Calculated properties

| Compound | Space group | System | Theory | Remark | Lattice thermal conductivity at 300 K (1e17 defects/cm³) [W/(m K)] | Lattice thermal conductivity at 300 K (1e18 defects/cm³) [W/(m K)] | Lattice thermal conductivity at 300 K (1e19 defects/cm³) [W/(m K)] | Lattice thermal conductivity at 300 K (1e20 defects/cm³) [W/(m K)] |
|---|---|---|---|---|---|---|---|---|
| 4H-SiC | P63mc | V on C's site, 4H polytype, quasi-cubic (k) C site, charge +3, V relaxed off the site, like an interstitial beside a vacancy, no free-carrier scattering, averaged over directions | HSE06 (partly with r²SCAN force constants) + T-matrix and Boltzmann transport | the same calculation in r2SCAN missed its lab check on dopants that give free carriers; the defect's scattering is probably a little low; from a small supercell, whose images affect the defect strongly | 468 | 440 | 320 | 153 |